Computed values

formula & space group & case & functional & formation energy [eV] \\
\hline
ordered W$_{0.25}$Mo$_{1.75}$N & #25 & neutral vacancy on the molybdenum sublattice (V$_{Mo}$) (site 4 of 7), vs. pure elements, 24 atoms/cell & DFT-r2SCAN & 1.1 \\